Calculated properties

Task: estimate the RPBE result for the Si adatom on Ni-terminated δ-Ni2Si(100) (ideal cut, lowest-energy termination) (remark: not checked against measurements).
Answer: effective formation energy, measured from the perfectly stoichiometric bulk crystal at 300 °C 0.57 eV

Q: What does LAK on r2SCAN geometries give for an O atom (bonded to 3 Ga at 1.85 to 2.17 Å) in amorphous Ga2O3 (defect-free, quenched sample 4) (remark: such values missed their lab check; a learned potential made the glass)?
A: The ¹⁷O quadrupolar coupling constant C_Q is 5.40 MHz.

Q: What does harmonic transition-state theory on optB88-vdW//rev-vdW-DF2 give for the reaction Ni(CH2CHCH2)2* + O* → Ni(CH2CHCH2)(CH2CHCH)* + OH* on Ni(111) (remark: the same calculation in rev-vdW-DF2 missed its lab check on barriers)?
A: The log10(kf/s⁻¹) at 200 °C, per site at unit coverages is 3.1, the log10(kf/s⁻¹) at 300 °C, per site at unit coverages is 4.9, the log10(kf/s⁻¹) at 400 °C, per site at unit coverages is 6.2 and the common logarithm of the rate constant of the back reaction in s⁻¹ per site, at 300 °C and unit coverages is 1.7.

Q: What does HSE06-D3//r2SCAN+rVV10 give for atomic F adsorbed on α-quartz SiO2(10-10) with 7.6 vicinal silanols per nm² (coverage 0.76 per nm²) (remark: the same calculation in r2SCAN+rVV10 missed its lab check)?
A: The ΔE_ads (negative means binding) is -0.60 eV and the E_ads (vs. ½ F2) is 0.17 eV.

Q: What does r²SCAN give for Ti:Hf0.5Zr0.5O2 in the antipolar Pbca phase, 6.25 cation% Ti (epitaxially strained to the (001) plane of the polar phase at +1% biaxial strain, in its own lowest-energy orientation, single Hf15Zr15Ti2O64 SQS) (remark: not checked against measurements)?
A: The film energy relative to the polar orthorhombic phase (Pca2_1) film is -5.5 meV per formula unit.

Task: estimate the r2SCAN+rVV10 result for Hf(NO3)4 adsorbed on β-Si3N4(0001) with 6.0 × 10¹⁴ cm⁻² OH and 6.0 × 10¹⁴ cm⁻² NH (1.50 nm² surface unit cell) (remark: not checked against measurements; includes a surface proton's move; the slab has a lower form).
Answer: adsorption energy for molecular (undissociated) adsorption, negative if favourable -1.85 eV

Q: What does binary-encounter-Bethe (BEB) theory on Hartree-Fock orbitals with an ωB97M-V threshold give for gaseous TaEtCl2 (name: dichloro(ethyl)tantalum) (remark: not checked against measurements; Hartree-Fock's electronic state may differ from DFT's; a ground state's spin is unsure)?
A: The electron-impact TICS at 8 eV is 0.0692 Å², the electron-impact TICS at 10 eV is 0.337 Å², the electron-impact TICS at 12 eV is 0.825 Å², the electron-impact TICS at 15 eV is 2.49 Å², the electron-impact TICS at 20 eV is 6.49 Å² and the electron-impact TICS at 30 eV is 11.7 Å².

Q: What does r2SCAN+rVV10 give for the Cr(001)/P4mm-PbTiO3(001)/Cr(001) junction in short circuit (17 cation planes thick, ending in PbO, bcc Cr strained to fit the film, abrupt single-domain model, planes counted from the interface that the polarization points away from) (remark: not checked against measurements)?
A: The layer-resolved density of states at EF for cation layer 13 is 0.0019 per eV per cation, the layer-resolved density of states at EF for cation layer 14 is 0.14 per eV per cation, the layer-resolved density of states at EF for cation layer 15 is 0.014 per eV per cation, the layer-resolved density of states at EF for cation layer 16 is 0.89 per eV per cation and the layer-resolved density of states at EF for cation layer 17 is 0.14 per eV per cation.